Calculated properties

Within PET-MAD-S 1.6 (machine-learned potential), MoPtAl2 [P4/mmm] (-3% biaxial strain in the (001) plane) (remark: without LO-TO splitting) is found to have a highest zone-center phonon frequency of 404 cm-1.
Within GGA-PBEsol, Ta2Pb [Cmcm] (remark: without LO-TO splitting) is found to have a highest zone-center phonon frequency of 166 cm-1.